First-principles data

formula	symmetry	method	result
Sr₃Mg₇Ge₄	C2/m	r²SCAN	Ge 4s orbital occupancy per atom 1.7; centroid of the occupied Ge 4s PDOS (E_F = 0) -8.27 eV; Ge 4p orbital occupancy per atom 4.4; centroid of the occupied Ge 4p PDOS (E_F = 0) -2.04 eV
Ba₃Rh₂WO₉	P6₃/mmc	r²SCAN	O 2p orbital occupancy per atom 5.0; occupied O 2p band centre relative to the VBM -3.93 eV
V₅Mn₄Ga	P4/mmm	r²SCAN	Ga 4p orbital occupancy per atom 2.6; centroid of the occupied Ga 4p PDOS (E_F = 0) -3.31 eV
YPt₂CuSi₂	P-3m1	r²SCAN	Si 3p orbital occupancy per atom 3.0; centroid of the occupied Si 3p PDOS (E_F = 0) -4.35 eV
K2AgGeBr6	P21/c	r²SCAN+rVV10	Ge 4p orbital occupancy per atom 1.8; Br 4p orbital occupancy per atom 5.5; centroid of the occupied Br 4p PDOS (E_F = 0) -2.63 eV
CeRuIn₅	P4/mmm	r²SCAN	In 5s orbital occupancy per atom 1.1; centroid of the occupied In 5s PDOS (E_F = 0) -5.51 eV; In 5p orbital occupancy per atom 1.8; centroid of the occupied In 5p PDOS (E_F = 0) -2.87 eV
Heusler Rh₂HfAl	-	r²SCAN	Rh 4d orbital occupancy per atom 8.3; centroid of the occupied Rh 4d PDOS (E_F = 0) -3.48 eV; Hf 5d orbital occupancy per atom 2.9; centroid of the occupied Hf 5d PDOS (E_F = 0) -3.72 eV; Al 3p orbital occupancy per atom 2.2; centroid of the occupied Al 3p PDOS (E_F = 0) -3.99 eV
Ti₃In₃Al₂	P-62m	r²SCAN	Ti 3d orbital occupancy per atom 3.0; centroid of the occupied Ti 3d PDOS (E_F = 0) -1.52 eV; In 5s orbital occupancy per atom 1.0; centroid of the occupied In 5s PDOS (E_F = 0) -6.25 eV; In 5p orbital occupancy per atom 2.2; centroid of the occupied In 5p PDOS (E_F = 0) -3.45 eV
Na₂YPuO₄	P2/m	r²SCAN+U	O 2p orbital occupancy per atom 5.0; occupied O 2p band centre relative to the VBM -4.01 eV
Ge₅Te₆	C2/m	r²SCAN+rVV10	Ge 4s orbital occupancy per atom 1.8; centroid of the occupied Ge 4s PDOS (E_F = 0) -7.61 eV; Ge 4p orbital occupancy per atom 2.3; Te 5s orbital occupancy per atom 1.8; centroid of the occupied Te 5s PDOS (E_F = 0) -11.17 eV; Te 5p orbital occupancy per atom 4.1
BaZn₉Al₄	I4/mcm	r²SCAN	Ba 5p orbital occupancy per atom 6.0; centroid of the occupied Ba 5p PDOS (E_F = 0) -13.81 eV; Zn 3d orbital occupancy per atom 10; centroid of the occupied Zn 3d PDOS (E_F = 0) -8.12 eV; Al 3p orbital occupancy per atom 3.2; centroid of the occupied Al 3p PDOS (E_F = 0) -3.93 eV
Ta₂Ge	I4/mcm	r²SCAN	Ta 5d orbital occupancy per atom 4.1; centroid of the occupied Ta 5d PDOS (E_F = 0) -2.60 eV; Ge 4s orbital occupancy per atom 1.2; centroid of the occupied Ge 4s PDOS (E_F = 0) -10.40 eV; Ge 4p orbital occupancy per atom 2.9; centroid of the occupied Ge 4p PDOS (E_F = 0) -4.68 eV
LuSc₂Pd₄Si₄	Immm	r²SCAN	Pd 4d orbital occupancy per atom 9.2; centroid of the occupied Pd 4d PDOS (E_F = 0) -4.11 eV; Si 3p orbital occupancy per atom 3.1; centroid of the occupied Si 3p PDOS (E_F = 0) -3.49 eV
LaNiGa₂	Cmmm	r²SCAN	La 5d orbital occupancy per atom 2.1; centroid of the occupied La 5d PDOS (E_F = 0) -2.21 eV; La 4f orbital occupancy per atom 0.2; centroid of the occupied La 4f PDOS (E_F = 0) -1.43 eV; Ni 3d orbital occupancy per atom 8.8; centroid of the occupied Ni 3d PDOS (E_F = 0) -1.92 eV
Ba₆Sn₂N	P2₁/c	r²SCAN	Ba 5p orbital occupancy per atom 6.0; occupied Ba 5p band centre relative to the VBM -14.12 eV; Sn 5s orbital occupancy per atom 1.7; occupied Sn 5s band centre relative to the VBM -6.27 eV; Sn 5p orbital occupancy per atom 4.3; occupied Sn 5p band centre relative to the VBM -0.90 eV
NbV₂B	Cmcm	r²SCAN	Nb 4d orbital occupancy per atom 4.3; centroid of the occupied Nb 4d PDOS (E_F = 0) -1.96 eV; V 3d orbital occupancy per atom 3.8; centroid of the occupied V 3d PDOS (E_F = 0) -1.56 eV; B 2p orbital occupancy per atom 2.7; centroid of the occupied B 2p PDOS (E_F = 0) -2.81 eV
LaRh₂GeSb	P4/nmm	r²SCAN	Sb 5p orbital occupancy per atom 3.3; centroid of the occupied Sb 5p PDOS (E_F = 0) -3.85 eV
LaScAu₄Zn₂	R-3m	r²SCAN	Au 5d orbital occupancy per atom 9.6; centroid of the occupied Au 5d PDOS (E_F = 0) -5.00 eV; Zn 3d orbital occupancy per atom 10; centroid of the occupied Zn 3d PDOS (E_F = 0) -7.57 eV
C₆H₁₈AsCl₂NSi₂	P-1	r²SCAN+rVV10	Cl 3p orbital occupancy per atom 5.3; occupied Cl 3p band centre relative to the VBM -2.20 eV
BaCaAs2	P-62m	r²SCAN+rVV10	Ba 5p orbital occupancy per atom 6.0; occupied Ba 5p band centre relative to the VBM -13.16 eV; As 4s orbital occupancy per atom 1.8; occupied As 4s band centre relative to the VBM -9.93 eV; As 4p orbital occupancy per atom 4.5; occupied As 4p band centre relative to the VBM -1.91 eV
Mn₃Fe₂SiC	Cmcm	r²SCAN	Mn 3d orbital occupancy per atom 5.6; centroid of the occupied Mn 3d PDOS (E_F = 0) -2.91 eV; Fe 3d orbital occupancy per atom 6.8; centroid of the occupied Fe 3d PDOS (E_F = 0) -2.54 eV; Si 3p orbital occupancy per atom 3.3; centroid of the occupied Si 3p PDOS (E_F = 0) -4.45 eV
Ba₂Rh₄Si₅	Cmcm	r²SCAN	Ba 5p orbital occupancy per atom 5.9; centroid of the occupied Ba 5p PDOS (E_F = 0) -13.34 eV; Rh 4d orbital occupancy per atom 8.4; centroid of the occupied Rh 4d PDOS (E_F = 0) -3.29 eV; Si 3p orbital occupancy per atom 2.9; centroid of the occupied Si 3p PDOS (E_F = 0) -3.35 eV
Ti₂Fe₂Ir₂ZnAl	P-4m2	r²SCAN	Ti 3d orbital occupancy per atom 2.9; centroid of the occupied Ti 3d PDOS (E_F = 0) -2.47 eV; Fe 3d orbital occupancy per atom 6.9; centroid of the occupied Fe 3d PDOS (E_F = 0) -1.73 eV; Ir 5d orbital occupancy per atom 8.1; centroid of the occupied Ir 5d PDOS (E_F = 0) -3.38 eV
C₉H₆INO	P2₁/c	r²SCAN+rVV10	C 2p orbital occupancy per atom 2.8; occupied C 2p band centre relative to the VBM -5.33 eV; H 1s orbital occupancy per atom 0.7; occupied H 1s band centre relative to the VBM -6.36 eV; O 2p orbital occupancy per atom 4.5; occupied O 2p band centre relative to the VBM -2.90 eV
C10H21ClN2O	P21	r²SCAN+rVV10	N 2p orbital occupancy per atom 3.3; occupied N 2p band centre relative to the VBM -6.50 eV; Cl 3p orbital occupancy per atom 5.7; occupied Cl 3p band centre relative to the VBM -0.96 eV
AcAg₃Sc₄O₁₂	Im-3	r²SCAN	Ag 4d orbital occupancy per atom 9.1; occupied Ag 4d band centre relative to the VBM -3.64 eV; Sc 3d orbital occupancy per atom 1.2; occupied Sc 3d band centre relative to the VBM -2.45 eV; Ac 6d orbital occupancy per atom 1.1; occupied Ac 6d band centre relative to the VBM -2.32 eV
GdRu₂P₂	I4/mmm	r²SCAN	P 3p orbital occupancy per atom 3.3; centroid of the occupied P 3p PDOS (E_F = 0) -5.48 eV
Ce2CdN2Se2	P42/nmc	r²SCAN	N 2p orbital occupancy per atom 3.6; occupied N 2p band centre relative to the VBM -1.99 eV; Se 4p orbital occupancy per atom 4.9; occupied Se 4p band centre relative to the VBM -2.05 eV
Ba₂FeS₃	Pnma	r²SCAN+rVV10	Ba 5p orbital occupancy per atom 6.0; occupied Ba 5p band centre relative to the VBM -13.15 eV; Fe 3d orbital occupancy per atom 6.4; occupied Fe 3d band centre relative to the VBM -3.35 eV; S 3p orbital occupancy per atom 5.3; occupied S 3p band centre relative to the VBM -3.03 eV
MnGa₂TeS₃	P1	r²SCAN	Mn 3d orbital occupancy per atom 5.3; occupied Mn 3d band centre relative to the VBM -2.68 eV; Ga 4s orbital occupancy per atom 1.0; occupied Ga 4s band centre relative to the VBM -7.53 eV; Ga 4p orbital occupancy per atom 1.7; Te 5s orbital occupancy per atom 1.7
KInF₃	C2/m	r²SCAN	F 2p orbital occupancy per atom 5.6; occupied F 2p band centre relative to the VBM -3.63 eV
Ho₃Ag₃Ga₈	Immm	r²SCAN	Ga 4p orbital occupancy per atom 2.3; centroid of the occupied Ga 4p PDOS (E_F = 0) -3.85 eV